DFT results

formula; space group; system; method; result
CdSbAs; I212121; -; r²SCANh; theoretical electronic band gap 0.63 eV
Al8Sc3Ge(401) slab; C2/m; -; r²SCAN; work function 4.29 eV
AcCaSb2; P63/mmc; -; r²SCAN; formation energy from the elements -1.24 eV atom⁻¹
AuAg3Sb4Te4; Pc; temperature: 600, bands: hse06, carriers: holes, doping: 19; perturbation theory (r²SCAN); high-frequency dielectric constant used as input to AMSET 29.5